First-principles data

Calculations on a complex of Hf-site La and Hf-site Ti in HfZrO₄ (space group Pc) (polar orthorhombic phase, Hf and Zr in alternate (001) planes, charge 0, spin 1/2, about C1 symmetry, nucleus: O with 2 Hf at 2.05 to 2.13 Å and 1 Zr at 2.18 Å, 2.68 Å from the atom with the most spin) with DFT-HSE06 (remark: a lower, rearranged state exists) yield an isotropic ¹⁷O hyperfine constant A_iso of -6.84 MHz, an electron–nuclear dipolar coupling constant T for ¹⁷O (A∥ = A_iso + 2T) of -6.64 MHz, a ¹⁷O quadrupolar coupling constant CQ of 1.06 MHz, a nuclear quadrupole coupling asymmetry η of 0.64, a ∫(ρ↑ − ρ↓) dV over the atom's Voronoi cell of 0.037 electrons and a net s-electron spin within the atom's projector augmented-wave sphere of 0.001 electrons.
With DFT-HSE06, we obtain for a complex of O-site S and the Si vacancy in low quartz (SiO₂) (charge +1, spin 1/2, about C1 symmetry, nucleus: O with 1 Si at 1.59 Å, 2.07 Å from the atom with the most spin) (remark: this charge is never the stable one) an isotropic ¹⁷O hyperfine constant A_iso of -109 MHz, an electron–nuclear dipolar coupling constant T for ¹⁷O (A∥ = A_iso + 2T) of -48.2 MHz, a ∫(ρ↑ − ρ↓) dV over the atom's Voronoi cell of 0.290 electrons, a net s-electron spin within the atom's projector augmented-wave sphere of 0.014 electrons and a spin-up minus spin-down p occupation in the atom's PAW sphere of 0.242 electrons.